According to r2SCAN, intermetallic La6CoRhIr2 (R3) has a second-order elastic constant C15 of 1.3 GPa. At the r²SCAN+U level, KVHBP2O9 (P-1) shows a ∂E_g/∂p of 15.9 meV/GPa, a calculated band gap volume deformation potential of -1.03 eV, a calculated direct-gap volume deformation potential a_V of -1.01 eV, a logarithmic volume derivative of the magnetic moment of 0.03 and a bulk modulus (K) of 64.7 GPa. According to r2SCAN, SmPu2O6 (P-3m1) has a local magnetic moment on Pu excluding 4f moments of 3.23 μB. According to r2SCAN, Sc5GeSe5 (C2/m) has a mean Bader basin volume V_Bader of Sc of 11.1 Å3, a mean Bader basin volume V_Bader of Ge of 30.5 Å3 and a mean Bader basin volume V_Bader of Se of 31.4 Å3. According to r2SCAN, intermetallic GdIn3 (Pm-3m) has a mean atomic volume of 24.8 A^3/atom. At the r2SCAN level, La3Co2Si2N3 (I4/mmm) (remark: metallic, and in good metals electrons carry most of the heat) shows a B/G of 1.86, a longitudinal wave velocity of 6.25 km s⁻¹, a shear sound velocity of 3.50 km s⁻¹, an average sound speed v_avg of 3.89 km s⁻¹, a Debye characteristic temperature of 462 K and a minimum lattice thermal conductivity of 1.2 W/mK. At the r2SCAN level, intermetallic Mg8Pd2Ag (C2/m) shows a mean atomic volume of 18.8 A^3/atom. At the r2SCAN level, Sb2(PO4)3 (R-3) shows a total magnetic moment per atom of 0.06 μB/atom. At the HSE06 level, C15H13Cl2N3O5 (Cc) shows a calculated E_g of 3.62 eV. At the r2SCAN level, intermetallic BaRh3Cu2 (P6/mmm) shows a 5d-projected local density of states at the Fermi level per eV per barium atom of 0.14, a 4d-projected local density of states at the Fermi level per eV per rhodium atom of 0.87 and a 3d-projected local density of states at the Fermi level per eV per copper atom of 0.19. According to r2SCAN, WMo3Cr4 (Pmmm) has a mean atomic volume of 13.6 A^3/atom. According to r2SCAN, Sr2CaZn (I4/mmm) has a number of interstitial electrons per formula unit of 0.05.